Simulation summary

formula & case & theory & remark & result \\
\hline
Ir(111) (clean) & band of the symmetric Si-C stretch of CH3 bonded to Si (one mode per cell) at the reacting site before the step SiMe3* → SiMe2* + Me* (earlier: SiMe3(NMe2) dissociates at its bond to NMe2), A$_{cell}$ = 1.0 nm² & r2SCAN+rVV10 & - & mean length of the bonds involved in the stretch 1.887 angstrom; Cartesian harmonic force constant k coupling the two atoms along their bond 13.1 eV/Å² \\
4H-carborundum & pair made of a gallium substitutional on silicon and a vanadium substitutional on silicon, 4H polytype, charge -1, spin 1/2, on the hexagonal site of Si and the quasi-cubic site of Si, about Cs symmetry, nucleus: Si with 4 C at 1.85 to 1.90 Å, 3.11 Å from the atom with the most spin, mean of 2 alike & HSE & the isotropic part lacks core polarization & isotropic hyperfine interaction with the ²⁹Si nucleus -22.5 MHz; anisotropic part b of the silicon-29 hyperfine interaction (where A∥ = a + 2b) -1.66 MHz \\